| formula | symmetry | theory | remark | formation enthalpy [eV/atom] | experimental value |
|---|---|---|---|---|---|
| α-AgF2 | - | PET-MAD-S 1.6 (machine-learned potential) | doubtful: it includes the strain energy of another functional's geometry | -1.3 | formation enthalpy -370 kJ/mol (298 K) |
| ordered In0.5Al0.5Sb | P3m1 | PBEsol | - | -0.1 | - |
| MgHfO3 | R3c | r2SCAN+rVV10 | - | -3.5 | - |
| Cu5NiSn2 | Pmm2 | LAK | doubtful: it includes the strain energy of another functional's geometry | 0.1 | - |